First-principles data

Formula, Symmetry, System, Theory, Calculated band gap [eV]
hexagonal nickel carbide, P6322, +2.25% biaxial strain parallel to (10-10), HSE06, 0.0
monoclinic VWO5, Cm, -, HSE06, 1.6
tetragonal TaIr3Al2, P4/mmm, at a pressure of 5 GPa, TPSS, 0.0
rhombohedral Ca2HfBiO6, R3, "ε_[1-100] = +2%, uniaxial", WC, 0.0
orthorhombic Cs3NaTe4, Immm, "ε_[001] = -0.8%, uniaxial", vdW-DF-cx, 0.2
orthorhombic SrMg2O3, Immm, -, HSE06, 5.0
cubic Mn7Fe, Fm-3m, -, PBEsol+DMFT, 0.0
tetragonal MnPd8, I4/mmm, -1.5% biaxial strain parallel to (110), HSE12, 0.0